crystal  case  method  remark  density of states within about 0.2 eV of the Fermi energy [states/eV per atom]  spin polarization near EF [%]  highest spin moment of any atom [μB]
CeLaTe6  sheet, -0.5% biaxial strain in its plane  r²SCAN  doubtful  0.325  44.15  0.873